* a-Si2N2O surface with 1.7 NH2 nm⁻², 3.4 OH nm⁻² and 3.4 NH nm⁻², reaction NH2* + BuSH → SBu* + NH3 (BuSH = butanethiol), supercell area 1.18 nm², p_gas = 10 Pa: transition-state theory on rev-vdW-DF2//r2SCAN+rVV10 (remark: this method missed its lab check on sticking probabilities; its edge-sharing tetrahedra may be unusually reactive; one patch of a glass that a learned potential made; the slab has a lower form) lg(r_net / s⁻¹) per site, competing pathways excluded, T = 150 °C -8.5, lg(r_net / s⁻¹) per site, competing pathways excluded, T = 250 °C -7.1, lg(r_net / s⁻¹) per site, competing pathways excluded, T = 350 °C -6.2, lg(r_net / s⁻¹) per site, competing pathways excluded, T = 450 °C -5.5
* reaction MnH(CO)(g) + e⁻ → Mn(CO)⁺(g) + H⁻(g) + e⁻: B2GP-PLYP-D3(BJ)//ωB97X-D3(BJ) (remark: not checked against measurements; spin-contaminated) 0 K thermochemical threshold energy 8.20 eV
* c-Si, substitutional Al atom next to a Cr interstitial, charge 0, spin 5/2, about C3v symmetry, nucleus: Si with 4 Si at 2.32 to 2.36 Å, 4.83 Å from the atom with the most spin, mean of 3 alike: PBEsol on HSE06 geometries (remark: the isotropic part lacks core polarization) ²⁹Si isotropic hyperfine coupling constant -5.93 MHz, anisotropic part b of the silicon-29 hyperfine interaction (where A∥ = a + 2b) -0.55 MHz
* Ir(CH2CHCH2)3* → Ir(CH2CHCH2)2* + CH2CHCH2* on Ir(111): RPBE//rev-vdW-DF2 (remark: only an estimate, as no saddle converged; the reactant is unbound in this method, so this means little) activation energy (E_a) relative to the adsorbed reactant state 0.98 eV
* the aqueous cleavage of the Si-O bond of Si(CH3)(OH)2-OSiH3 (a cluster model of a low-k organosilicate) by water (helped by HF), 3 further explicit waters, etchant at 1 mol/L, direct path with no adduct: LC-ωPBE-D3(BJ)/SMD//B3LYP-D4 (remark: this method missed its lab check) Gibbs energy of activation at 25 °C taken as the largest increase from the reactants or any preceding minimum 94.3 kJ/mol, log10 of the pseudo-first-order Eyring rate constant per bond in s⁻¹ at 25 °C and 1 mol/L etchant -3.7
* gaseous B(tBu)Cl2⁻, doublet, anion of: (tert-butyl)dichloroborane: ωB97X-D3(BJ) charge on the B atom from Hirshfeld population analysis (HPA) -0.10 e, Hirshfeld charge q(tBu) -0.37 e, Hirshfeld charge q(Cl) per atom -0.27 e, Hirshfeld ρ_s(B) 0.64, Hirshfeld spin population on the tert-butyl ligand 0.15, Hirshfeld spin on each Cl 0.10
* gas-phase reaction [Pb(OMe)2]2 → 2 Pb(OMe)2: CCSD(T)//PBE0-D3(BJ) (remark: not checked against measurements) dissociation enthalpy ΔH at 298 K 177.7 kJ/mol
* B–N bond scission of BN* to B* + N* over Rh(111): rev-vdW-DF2 (remark: not checked against measurements) energy of reaction with all species adsorbed separately -0.24 eV
* w-Al0.67Sc0.33N with 18.8% Ti and 6.25% compensating vacancies on the cation sublattice, fully relaxed, single Al20Sc16Ti9N48 SQS: r2SCAN+rVV10 mean Bader charge on Al atoms 2.50 e, mean Bader charge on Sc atoms 1.89 e, mean Bader charge on Ti atoms 2.05 e, mean Bader charge on N atoms -2.06 e
* chlorine abstraction from adsorbed Al(CH3CH(CH2)CH3)3Cl by the aluminum/iridium-terminated (110) face of IrAl to leave Al(CH3CH(CH2)CH3)3 and Cl on the surface: RPBE//rev-vdW-DF2 (remark: a bond is so stretched that an adsorbate may be little more than its pieces; the barrier may be far too high, as the path may not begin at the reactant's lowest pose; only an estimate, as no saddle converged) activation energy (E_a) relative to the adsorbed reactant state 1.21 eV
* Dy-doped polar orthorhombic HfO2 (Pca2₁) with Dy on 12.5% of cation sites and charge-compensating vacancies on 3.12% of O sites, fully relaxed (zero stress), one Hf28Dy4O62 SQS realization, single ferroelectric domain, Voigt axes 1 ∥ long lattice vector and 3 ∥ P counted from fluorite: PBEsol (remark: not checked against measurements) elastic stiffness coefficient c11 (Voigt notation) 326 GPa, elastic stiffness coefficient c22 (Voigt notation) 369 GPa, elastic stiffness coefficient c33 (Voigt notation) 372 GPa, elastic stiffness coefficient c23 (Voigt notation) 130 GPa, elastic stiffness coefficient c13 (Voigt notation) 113 GPa, elastic stiffness coefficient c12 (Voigt notation) 143 GPa
* gas-phase dissociative ionization e⁻ + MoCl3(NCMe) → MoCl3 + MeCN⁺ + 2 e⁻, NCMe: acetonitrile: ωB97M-V//ωB97X-D3(BJ) (remark: not checked against measurements) 0 K thermochemical threshold energy 12.63 eV
* aqueous process yielding Si(OH)3(OP(O)(OH)2) + SiH4 from H3PO4 + Si(OH)3(SiH3), solutes in molecular (undissociated) form, 1 M in pure water, implicit solvation only: r2SCAN-D4/SMD//B3LYP-D4 (remark: checked against only a few measurements) free-energy change ΔG from reactants to products at 25 °C -116.1 kJ/mol
* H–He pair (neutral atoms, isolated), lowest state found, a positive value means He is the positive end of the dipole: scalar-relativistic r2SCAN dipole moment at a separation of 0.25 Å 0.73 D, dipole moment at a separation of 0.3 Å 1.45 D, dipole moment at a separation of 0.35 Å 2.55 D, dipole moment at a separation of 0.4 Å 3.90 D, dipole moment at a separation of 0.45 Å 4.56 D, dipole moment at a separation of 0.5 Å 4.41 D
* HF-induced cleavage of the Si–H bond in a Si(OSiH3)2(SiH3)-H cluster representing native silicon oxide in water, 3 added explicit waters, c(etchant) = 1 mol/L, along the associative path: ωB97M-V/SMD//B3LYP-D4 (remark: this method missed its lab check) Gibbs energy of activation at 25 °C taken as the largest increase from the reactants or any preceding minimum 77.3 kJ/mol, log10 of the pseudo-first-order Eyring rate constant per bond in s⁻¹ at 25 °C and 1 mol/L etchant -0.8, common logarithm of the per-bond second-order rate constant k_2 in L mol⁻¹ s⁻¹ (Eyring theory, 25 °C, infinite dilution) -0.8
* formation of Co(C2H5)I(CO)3 from Co(CO)3 and CH3CH2I by gas-phase oxidative addition: ωB97X-D3(BJ) (remark: the path may end in a higher isomer of the product) r(C···I) in the product (cleaved bond) 4.49 angstrom, residual C···I Mayer bond order in the product after cleavage of that bond 0.04, length of the newly formed Co–C bond in the product 2.01 angstrom, Mayer bond order of the product's new cobalt–carbon bond 0.92, length of the newly formed Co–I bond in the product 2.54 angstrom, Mayer bond order of the product's new cobalt–iodine bond 0.89